Calculations on a neutral vacant lanthanum site in CCoLa (P42/mmc) (supercell size: 24 atoms, reference: pure elements) with r2SCAN meta-GGA yield a formation energy of 5.43 eV.
Calculations on a neutral native fluorine interstitial in B3Be3F4NaO9Sr3 (R3m) (supercell size: 46 atoms, reference: pure elements) with r2SCAN+D4 (remark: doubtful: it includes the strain energy of another functional's geometry) yield a formation energy of -0.64 eV.
With MACE-MPA-0 (machine-learned potential), we obtain for a neutral vacant tellurium site (site 3 of 4) in ordered Hg0.25Zn0.75Te (Pm) (supercell size: 32 atoms, reference: pure elements) a formation energy of 1.70 eV.
With optPBE-vdW, we obtain for a neutral vacant palladium site (next to 2 Ni, 2 Pd and 6 Si) in IrNi4Pd3Si8 (Cm) (supercell size: 32 atoms, reference: pure elements) (remark: doubtful: it includes the strain energy of another functional's geometry) a formation energy of 1.54 eV.
With HSE06 hybrid DFT, we obtain for a neutral Sn vacancy in K2SnHfSe4 (P2/m) (32-atom cell, from the pure elements) (remark: doubtful: it includes the strain energy of another functional's geometry) a formation energy of 1.32 eV.
With DFT (PBEsol), we obtain for a neutral calcium antisite on the barium site in Ba2Ca3Sr2 (R-3m) (supercell size: 28 atoms, reference: pure elements) a formation energy of 0.03 eV.
With r2SCAN+SOC, we obtain for a neutral vacant zirconium site (site 3 of 3) in C7Hf2Zr5 (R-3m) (supercell size: 42 atoms, reference: pure elements) (remark: doubtful: it includes the strain energy of another functional's geometry) a formation energy of 9.79 eV.
Calculations on a neutral antimony antisite on the gallium site (site 1 of 2) in ordered Ga0.5Al0.5Sb (C222) (supercell size: 24 atoms, reference: pure elements) with r2SCAN meta-GGA yield a formation energy of 2.06 eV.
Calculations on a neutral Al vacancy (next to 2 As and 2 Sb) in Al4As3Sb (I212121) (32-atom cell, from the pure elements) with BEEF-vdW (remark: doubtful: it includes the strain energy of another functional's geometry) yield a formation energy of 2.53 eV.
Calculations on a neutral vacant niobium site (site 2 of 5) in MoNb10 (C2/m) (33-atom supercell, Nb-rich conditions) with r2SCAN meta-GGA yield a formation energy of 3.13 eV.
Calculations on a neutral H interstitial in YRuPdSi2 (I-4m2) (25-atom cell, from the pure elements) with DFT-LDA (remark: doubtful: it includes the strain energy of another functional's geometry) yield a formation energy of -0.24 eV.
Calculations on a neutral vacant magnesium site (8-fold site) in AsCuMg (Pnma) (supercell size: 48 atoms, reference: pure elements) with r2SCAN+D3(BJ) (remark: doubtful) yield a formation energy of 1.22 eV.
With r2SCAN meta-GGA, we obtain for a neutral Cl vacancy in Rb2AgBr3Cl (Amm2) (28-atom cell, from the pure elements) a formation energy of 1.21 eV.
Calculations on a neutral antimony antisite on the aluminum site (next to 1 P and 3 Sb) in ordered AlP0.4Sb0.6 (Imm2) (supercell size: 30 atoms, reference: pure elements) with PBEsol+D3(BJ) (remark: doubtful: it includes the strain energy of another functional's geometry) yield a formation energy of 1.82 eV.
Calculations on a neutral nitrogen antisite on the scandium site (next to 3 C) in CGa2NSc4 (P-3m1) (supercell size: 32 atoms, reference: pure elements) with SG4 (remark: doubtful: it includes the strain energy of another functional's geometry) yield a formation energy of 5.56 eV.
Calculations on a neutral Pd vacancy (site 2 of 2) in Pt5Pd3 (P4/mmm) (32-atom cell, Pt-rich) with r2SCAN meta-GGA yield a formation energy of 0.99 eV.
Calculations on a neutral vacant titanium site (next to 1 C and 5 N) in C3N3Ti5V (Pm) (supercell size: 24 atoms, reference: pure elements) with DFT-LDA (remark: doubtful: it includes the strain energy of another functional's geometry) yield a formation energy of 5.51 eV.
Calculations on a neutral vacant selenium site (next to 3 Ba and 3 La) in BaLa2Se3 (P-3m1) (supercell size: 24 atoms, reference: pure elements) with DFT (PBEsol) yield a formation energy of 4.62 eV.
Calculations on neutral fluorine at an interstitial site in Se4TaW (P-6m2) (supercell size: 24 atoms, reference: pure elements) with PET-MAD-S 1.6 (machine-learned potential) (remark: doubtful: it includes the strain energy of another functional's geometry) yield a formation energy of -0.92 eV.
Calculations on a neutral iridium antisite on the chromium site in CrIr2Rh (P4/mmm) (supercell size: 32 atoms, reference: pure elements) with DFT (PBEsol) yield a formation energy of 1.05 eV.
With r2SCAN meta-GGA, we obtain for a neutral Sc-on-Mg antisite in MgScTiS4 (Imma) (28-atom cell, from the pure elements) a formation energy of -0.71 eV.
With rMS-RPBEl, we obtain for a neutral vacant aluminum site (4-fold site) in Al3GePt4Y2 (P-4m2) (supercell size: 30 atoms, reference: pure elements) (remark: doubtful: it includes the strain energy of another functional's geometry) a formation energy of 2.09 eV.
With DFT (PBEsol), we obtain for a neutral native hafnium interstitial in ordered Sc7Hf0.5Ti0.5 (Amm2) (supercell size: 32 atoms, reference: pure elements) a formation energy of 1.93 eV.
With r2SCAN meta-GGA, we obtain for a neutral H interstitial in SrFeO2Cl (C2/m) (30-atom cell, from the pure elements) (remark: not the ground state) a formation energy of 0.16 eV.